Calculated properties

Within HISS, As7Nb2PTa2 in #1 is found to have a ΔE_mix vs. Cm TaNbAs4 and Cm TaNbP4 of 7.983 meV per atom.
Within DFT-HSE06, Ta2Nb2AsP7 in P1 (remark: doubtful: it includes the strain energy of another functional's geometry) is found to have a ΔE_mix vs. Cm TaNbAs4 and Cm TaNbP4 of 6.298 meV per atom.
Within SCAN, As3Nb2P5Ta2 in #1 (remark: doubtful: it includes the strain energy of another functional's geometry) is found to have a ΔE_mix vs. Cm TaNbAs4 and Cm TaNbP4 of 15.12 meV per atom.